Calculated properties

When potassium silver selenide (KAgSe) (P4/nmm) is calculated with r2SCAN+rVV10, the energy offset between the first and second valence bands is 0.00 eV.

When Sm4HoN5 (I4) is calculated with DFT-r2SCAN, the energy offset between the first and second valence bands is 0.00 eV.

We ran r2SCAN+rVV10 on SrCa2CdBr8 (P2/m) and found that its energy offset between the first and second valence bands is 0.01 eV.

We ran DFT-r2SCAN on bismuth dioxide (C2/c) and found that its energy offset between the first and second valence bands is 0.07 eV.

When Cs2Zn2Si8O19 (C2) is calculated with DFT-r2SCAN, the energy offset between the first and second valence bands is 0.00 eV.

We ran DFT-r2SCAN on ordered Cd0.75Zn0.25F2 (Pm-3m) and found that its energy offset between the first and second valence bands is 0.00 eV.

When C3H4N4 (P-1) is calculated with r2SCAN+rVV10, the energy offset between the first and second valence bands is 0.19 eV.

We ran DFT-r2SCAN on AgAsS2 (R-3) and found that its energy offset between the first and second valence bands is 0.00 eV.